DFT results

| Crystal | Symmetry | Case | Theory | Remark | Result | lab value |
|---|---|---|---|---|---|---|
| Zn₂SrBaSi₂ | No. 164 | - | PET-OMat-S (machine-learned potential) | - | formation energy -0.4 eV per atom | - |
| OsAlO4 | P21/c | - | GGA-PBEsol | - | mean distance from the Os site to its 6 nearest neighbours 1.938 Å | - |
| AgBiOTe | Cmme | at 1.5 GPa | GGA-PBEsol | without LO-TO splitting | highest zone-center phonon 379 cm⁻¹ | - |
| AuNbF6 | Fm-3m | - | GGA-PBEsol | doubtful: two programs disagree under PBEsol | lowest optical phonon at the zone centre (negative if imaginary) -40.95 cm⁻¹ | - |
| AlGaNP | P1 | +1.5% uniaxial strain along [100] | r²SCAN | - | energy relative to the unstrained cell 1.687 meV/atom; uniaxial stress, positive in tension 2.481 GPa | - |
| Pd₂Pt | No. 63 | -3% axial strain in the [001] direction | PET-OMat-S (machine-learned potential) | - | lowest optical phonon at the zone centre (negative if imaginary) 90.94 cm⁻¹ | - |
| InP | P42/mnm | - | HSEsol | - | calculated band gap 1.4 eV | InP (phase not stated): band gap 1.42 eV (0 K, direct, at zone centre) |
| Ti3C2P | P63/mmc | - | r²SCAN | - | phonon-limited resistivity at 300 K 23 μΩ cm | - |